DFT results

Sr0.5Ca0.5SnO3/YScO3 on SrTiO3(001) | a dielectric-dependent hybrid + SOC | valence band step from YScO3 to Sr0.5Ca0.5SnO3 -0.902 eV | calculated energy gap of Sr0.5Ca0.5SnO3 4.999 eV | calculated energy gap of YScO3 6.835 eV